With MS2, we obtain for K2HgO2 (I4/mmm) a calculated band gap of 2.3 eV.

Calculations on Li4Na2HgPb (P4/mmm) with r2SCAN meta-GGA yield a lattice constant a of 4.980 Å and a lattice constant c of 6.666 Å.